First-principles data

Compound	Symmetry	System	Functional	Remark	Magnetization M [Bohr magnetons per atom]
CsNaMnO2	Cccm	-	r2SCAN	-	0.00
CuCo2Ge2	Pmma	-1.6% isotropic strain within the (100) plane	PBE	-	0.10
VSnS4	-	freestanding sheet	PBE	-	0.12
ScTiCo4	F-43m	same cell size and shape as ScZrCo4	PBE	doubtful	0.45